First-principles data

According to PET-OMat-S (machine-learned potential), the (100) TiRb2Cl4Br2 surface in I4/mmm, no. 139 (film thickness 7.1 Å) has a surface energy σ of 0.05 J m-2.
At the LDA level, the point defect In_Sn in SnFe3C in Pm-3m, no. 221 (1 of 8 replaced) shows a near-Fermi-level density of states (DOS, window half-width ≈ 0.4 eV) of 1.223 states/eV per atom and a largest local magnetic moment (spin contribution) of 0.001 μ_B.
According to mBJ, the point defect Na_Mg in MnMg6O8 in Fm-3m, no. 225 (x_Na = 16.7%) has a total magnetic moment per cell of 2 μ_B and a largest local magnetic moment (spin contribution) of 1.827 μ_B.
According to r²SCAN, NbRhO4 in I41md, no. 109 has a calculated band-gap energy of 1.20 eV.